DFT results

HfPdSi₄ (F222, orthorhombic) (at 20 GPa) was studied in DFT-PBEsol, where its density of electronic states g(E) within roughly 0.2 eV on either side of the Fermi level equals 0.454 states/eV per atom.
Mo₃NbC₃Si (Immm, orthorhombic) (on the lattice of Ta3NbC3Si) was studied in DFT (LDA), where its density of electronic states g(E) within roughly 0.2 eV on either side of the Fermi level equals 0.752 states/eV per atom.